DFT results

When the reaction O-H* + HfCp(NMe2)3 → O-Hf(C5H5)(NMe2)2* + HNMe2 (HfCp(NMe2)3 = (cyclopentadienyl)tris(dimethylamido)hafnium) on OH-terminated monoclinic HfO2(-111) (2.3 terminal and 2.3 bridging OH nm⁻²) (1.31 nm² supercell) is calculated with ωB97M-V//r²SCAN+rVV10 (remark: r2SCAN+rVV10 missed its lab check on barriers; a lower path may exist), the ΔE‡ (from the adsorbed state) is 0.38 eV and the transition-state energy relative to the separated reactants is -1.26 eV.
When the reaction N-H* + HfCp(NMe2)3 → N-Hf(C5H5)(NMe2)2* + HNMe2 (HfCp(NMe2)3 = (cyclopentadienyl)tris(dimethylamido)hafnium) on TiN(111) surface with 1 ML of NH at the lattice positions of the next N layer (0.93 nm² supercell) is calculated with rev-vdW-DF2//r²SCAN+rVV10 (remark: r2SCAN+rVV10 missed its lab check on barriers; a higher saddle may lie on the way; crowded by its periodic images; the saddle covers only part of the step), the ΔE‡ (from the adsorbed state) is 1.70 eV and the transition-state energy relative to the separated reactants is 0.91 eV.